Q: What does r2SCAN+rVV10 give for YBi3 (Pmm2)?
A: The reflectance at 450 nm is 61 %, the reflectance at 550 nm is 59 %, the reflectance at 633 nm is 61 % and the reflectance at 650 nm is 61 %.

Q: What does r2SCAN meta-GGA give for ScMg2Sn3 (Cmmm)?
A: The reflectance at 450 nm is 64 %, the reflectance at 550 nm is 61 %, the reflectance at 633 nm is 66 % and the reflectance at 650 nm is 67 %.